V2O3 (Iba2), neutral O vacancy, site 8c at 0.09 0.11 0.15, O-rich | r2SCAN+U | change in net magnetisation: 0.0 Bohr magnetons
Sr3Ni4Ge4 (Immm, no. 71), (100) surface, top layer Sr3Ni4Ge4, then Sr3Ni4Ge4 | r2SCAN | work function: 3.38 eV
BiIn2GaS6 (P21/m, no. 11), (20-1) surface, top layer S, then BiS, from the bulk band edges | HSE06 | ionization potential (IP): 6.59 eV
YWN3 (P21/m, no. 11), W vacancy, equilibrated with the crystal's decomposition phases | r2SCAN with HSE06 band edges | defect formation energy ΔHD,q (q = +4, EF = EV): 2.56 eV | defect formation energy ΔHD,q (q = +3, EF = EV): 3.25 eV | defect formation energy ΔHD,q (q = +2, EF = EV): 2.94 eV | defect formation energy ΔHD,q (q = +1, EF = EV): 4.60 eV | defect formation energy ΔHD,q (q = 0, EF = EV): 6.32 eV | defect formation energy ΔHD,q (q = -1, EF = EV): 8.32 eV
UOSe (P4/nmm, no. 129), (103) surface, top layer Se, then U | r2SCAN | surface relaxation Δz of the outer Se atoms (relative to the slab center, outward positive): 0.05 Å
SrRu1.5As0.5O6 (P-31m), random alloy | r2SCAN | ΔHf: -1.73 eV atom⁻¹
MgZn2Se3 (Cc, no. 9), Se vacancy, 4a site (0.39, 0.08, 0.13), most favorable growth conditions for the defect | r2SCAN with HSE06 band edges (remark: further charges may be stable) | defect formation energy at mid-gap: 1.94 eV
half-Heusler TaCoSn, Ga on the Sn site, optimal growth conditions for forming the defect | r2SCAN with HSE06 band edges | defect formation energy ΔHD,q (q = 0, EF = EV): 1.39 eV | defect formation energy ΔHD,q (q = -1, EF = EV): 1.41 eV
WMo3Se2S6 (P-6m2, no. 187), Se vacancy, optimal growth conditions for forming the defect | r2SCAN+rVV10 with HSE06 band edges | defect formation energy at mid-gap: 1.41 eV
Cs2CdSn3Se8 (P212121, no. 19), Co on the Sn site, site 4a: 0.23 0.43 0.98 | r2SCAN+rVV10 with HSE06 band edges | ε(+1/0) − Ev: 0.43 eV | Ec − ε(+1/0): 1.58 eV | ε(0/-1) − Ev: 0.87 eV | Ec − ε(0/-1): 1.15 eV | ε(-1/-2) − Ev: 1.69 eV | Ec − ε(-1/-2): 0.33 eV
X1 phase Y2SiO5, (100) surface, top layer O, then YO, from the bulk band edges | r2SCAN | ionization potential (IP): 6.17 eV
HfZrO4 (Pc, no. 7), Ta-Y pair (Ta_Hf–Y_Zr), alloy in an ordered configuration | HSE06 | ε(+1/0) − Ev: 0.47 eV | Ec − ε(+1/0): 5.11 eV | ε(0/-1) − Ev: 4.77 eV | Ec − ε(0/-1): 0.82 eV
orthorhombic BaSiO3, (100) surface, top layer SiO, then Ba2O4, from the bulk band edges | r2SCAN | ionization potential (IP): 6.23 eV
KGdS2 (R-3m, no. 166), (10-14) surface, top layer S, then KGd | r2SCAN+rVV10 | local moment on the gadolinium atoms nearest the surface: 6.96 Bohr magnetons
LaY7O12 (C2/c), Zr on La's site, in the growth that favours it most | r2SCAN with HSE06 band edges (remark: further charges may be stable) | defect formation energy ΔHD,q (q = +1, EF = EV): -4.12 eV | defect formation energy ΔHD,q (q = -1, EF = EV): 6.03 eV
CaSn4Te5 (I4/mmm), (001) surface, ending in SnTe over SnTe and CaTe | r2SCAN+rVV10 | theoretical electronic band gap of the surface: 0.37 eV
BaSiB2Se6 (P1, no. 1), neutral Se vacancy, Wyckoff 1a, (x, y, z) = (0.13, 0.32, 0.55), Se-rich chemical potentials | r2SCAN | formation energy before geometry optimization: 3.06 eV | change in net magnetisation: 0.0 Bohr magnetons
MgHg4S5 (I-4m2), (100) surface, ending in MgHg4S5 over MgHg4S5 | r2SCAN+rVV10 | surface relaxation Δz of the outer Mg atoms (relative to the slab center, outward positive): -0.41 Å | surface relaxation Δz of the outer Hg atoms (relative to the slab center, outward positive): -0.55 Å
EuF2 (Fm-3m) | r2SCAN | ΔHf: -4.09 eV atom⁻¹; vs experiment: formation enthalpy = -1188 kJ/mol
ScRhO3 (P21/c, no. 14), (010) surface, top layer half a layer of O, then O and 2 Rh, from the bulk band edges | r2SCAN | electron affinity: 3.94 eV
BaPbF6 (R-3), interstitial H | HSE06 | ε(+1/-1) − Ev: 4.33 eV | Ec − ε(+1/-1): 1.03 eV
pseudowollastonite-type BaGeO3, As on the Ge site, at (0.12, 0.46, 0.25), Wyckoff 8f, defect E_form minimized over allowed chemical potentials | r2SCAN with HSE06 band edges | defect formation energy ΔHD,q (q = +1, EF = EV): -2.41 eV | defect formation energy ΔHD,q (q = 0, EF = EV): 1.79 eV | defect formation energy ΔHD,q (q = -1, EF = EV): 4.90 eV
LuNi4Au (F-43m, no. 216), (110) surface, top layer half a layer of Ni, then LuNi2Au | r2SCAN | work function: 3.95 eV
Ni3Sn-type MoRh3, (10-10) surface, top layer 2 Rh, then MoRh | r2SCAN | tensile surface stress τ averaged over in-plane directions: 2.5 N/m